{"formula": "Co4Ga3Ge", "sg": "R3, No. 146", "xc": "r2SCAN", "plasma frequency ωp [eV]": 2.32, "r.m.s. Fermi speed [×10⁵ m/s]": 1.73, "electrical resistivity times electron MFP [×10⁻¹⁶ Ω m²]": 21.0, "min. plasma freq. [eV]": 2.31, "Drude plasma energy (maximum over directions) [eV]": 2.33, "resistivity–mean free path product along the best axis [×10⁻¹⁶ Ω m²]": 20.1}
{"formula": "Tc(SO4)2", "sg": "C2/c", "xc": "r²SCAN+rVV10", "number of electrons in occupied 4d states per Tc atom": 4.8, "centre of gravity of the occupied Tc 4d states with respect to the top of the valence band [eV]": -2.99, "number of electrons in occupied 3p states per S atom": 1.3, "centre of gravity of the occupied S 3p states with respect to the top of the valence band [eV]": -6.90, "number of electrons in occupied 2p states per O atom": 4.8, "centre of gravity of the occupied O 2p states with respect to the top of the valence band [eV]": -3.75}